Relaxed structures from a DFT study of the gas-phase protolysis YCp3 + HI → YCp2I + CpH

They can include metastable forms and fragments. Learned potentials proposed many of the starting structures.

A free molecule (10 C, 10 H, 1 I and 1 Y atoms, singlet), relaxed in ωB97X-D3(BJ):
22
pbc="F F F"
Y 0.473 0.35 -0.404
C 1.587 0.147 1.934
H 1.738 1.056 2.52
C 2.518 -0.418 1.025
H 3.494 -0.008 0.766
C 1.942 -1.597 0.489
H 2.412 -2.262 -0.237
C 0.658 -1.766 1.073
H -0.032 -2.59 0.882
C 0.441 -0.689 1.969
H -0.446 -0.536 2.585
C -1.922 1.262 -0.034
H -2.139 1.813 0.883
C -2.073 -0.135 -0.22
H -2.409 -0.85 0.531
C -1.71 -0.441 -1.557
H -1.735 -1.431 -2.016
C -1.355 0.774 -2.204
H -1.023 0.882 -3.237
C -1.484 1.823 -1.265
H -1.272 2.876 -1.456
I 2.337 1.742 -2.026

The products' complex (15 C, 16 H, 1 I and 1 Y atoms, singlet), relaxed in ωB97X-D3(BJ):
33
pbc="F F F"
Y 0.65 0.423 0.454
C 1.964 -1.736 -0.193
H 2.058 -2.521 0.557
C 0.93 -1.621 -1.149
H 0.097 -2.314 -1.277
C 1.188 -0.468 -1.941
H 0.577 -0.111 -2.77
C 2.384 0.123 -1.474
H 2.844 1.03 -1.863
C 2.855 -0.647 -0.378
H 3.761 -0.452 0.199
C 1.354 -0.486 2.776
H 2.279 -1.061 2.826
C 0.057 -1.013 2.543
H -0.191 -2.065 2.395
C -0.862 0.069 2.582
H -1.945 -0.005 2.473
C -0.134 1.259 2.821
H -0.545 2.266 2.89
C 1.236 0.916 2.939
H 2.054 1.615 3.116
C -2.242 0.148 -2.754
H -2.315 0.14 -3.843
C -2.312 -0.928 -1.941
H -2.459 -1.966 -2.247
C -2.156 -0.481 -0.547
H -2.212 -1.138 0.325
C -1.985 0.866 -0.527
H -1.936 1.511 0.356
C -2.022 1.387 -1.938
H -2.836 2.124 -2.066
I 0.956 3.215 -0.135
H -1.092 1.921 -2.206
